Computed values

cubic indium oxide, O_{i} defect, charge +1, spin 1/2, about C1 symmetry, nucleus: In with 6 O at 2.13 to 2.25 Å, 4.85 Å from the atom with the most spin by DFT-HSE06 (remark: the isotropic part lacks core polarization) => smallest-magnitude principal value of the ¹¹⁵In hyperfine tensor -3.19 MHz, intermediate-magnitude principal value of the ¹¹⁵In hyperfine tensor -4.72 MHz, A(¹¹⁵In) principal value (largest in magnitude) -4.85 MHz
InGaZnO4 (IGZO) [P2/m, #10], (F_{i} + Al_{Ga}) complex, Ga and Zn ordered in rows, charge 0, spin 1/2, about C1 symmetry, nucleus: In with 6 O at 2.14 to 2.25 Å, 4.94 Å from the atom with the most spin by DFT-HSE06 (remark: the isotropic part lacks core polarization) => smallest-magnitude principal value of the ¹¹⁵In hyperfine tensor -5.72 MHz, intermediate-magnitude principal value of the ¹¹⁵In hyperfine tensor -6.39 MHz, A(¹¹⁵In) principal value (largest in magnitude) -6.47 MHz